BLYP run on ordered MnAl1.5Ga1.5 (space group C222) finished: density of states within about 0.4 eV of the Fermi level = 0.420 states/eV per atom, spin polarisation near the Fermi level = 33.76 %, largest spin moment on one atom = 2.129 μB
r2SCAN run on delta-Al3Ni2, Sc-for-Al substitution (Sc_Al) (6-fold site), 1/18 substitution finished: density of states within about 0.4 eV of the Fermi level = 0.287 states/eV per atom
r2SCAN run on Yb5Cu2Cd (space group Fmmm), Lu substituting for Yb (3-fold site), 1 in 20 finished: density of states within about 0.4 eV of the Fermi level = 0.592 states/eV per atom
r2SCAN run on Ca2Pt3Cu (space group R-3m), neutral Cu vacancy defect (v_Cu), supercell size: 24 atoms finished: density of states within about 0.4 eV of the Fermi level = 0.475 states/eV per atom
v2-sregTM run on CaMg8Pd4 (space group C2/m), Ag-for-Pd substitution (Ag_Pd), 1/8 substitution finished: density of states within about 0.4 eV of the Fermi level = 0.437 states/eV per atom
r²SCAN+SOC run on Sc2C (space group P-3m1), Lu-for-Sc substitution (Lu_Sc), 1/18 substitution finished: density of states within about 0.4 eV of the Fermi level = 0.730 states/eV per atom
optB88-vdW run on In5Se8 (space group I-4m2) (remark: doubtful: the cells may differ in a second way, such as a distortion that only some of them made, so their differences needn't come from the stated change) finished: density of states within about 0.4 eV of the Fermi level = 0.645 states/eV per atom
PBEsol run on Au14ZnIn (space group P4/mmm), neutral B interstitial, 32-atom cell finished: density of states within about 0.4 eV of the Fermi level = 0.301 states/eV per atom
r2SCAN run on Ti5Ru6Al (space group Immm), neutral Ti-on-Ru antisite (next to 2 Al and 6 Ti), 24-atom cell finished: density of states within about 0.4 eV of the Fermi level = 0.483 states/eV per atom
MVS run on Zr3Pd4P4 (space group Immm), Te-for-P substitution (Te_P) (8-fold site), 1/12 substitution finished: density of states within about 0.4 eV of the Fermi level = 0.375 states/eV per atom
PBEsol run on Sc3Ni3Li2ZnAl3 (space group Imm2) finished: density of states within about 0.4 eV of the Fermi level = 0.603 states/eV per atom, shear modulus (Hill average) = 54.50 GPa, Young's modulus (Hill average) = 138.9 GPa, highest zone-centre vibration of the computed cell = 444.3 cm⁻¹, energy of mixing from ScNiZnAl and ScNiLiAl in the F-43m structure = -8.249 meV/atom, Poisson's ratio (Hill average) = 0.274
PBEsol run on Zr2NbMo3N6 (space group P312), Hf-for-Zr substitution (Hf_Zr) (site 1 of 2), 1/6 substitution finished: density of states within about 0.4 eV of the Fermi level = 0.375 states/eV per atom